| compound | system | method | remark | electronic density of states near the Fermi level (within about 0.2 eV) [states/eV per atom] |
|---|---|---|---|---|
| L12 Pd3Ag (111) surface | 11.3 Å film | r2SCAN meta-GGA | doubtful | 1.125 |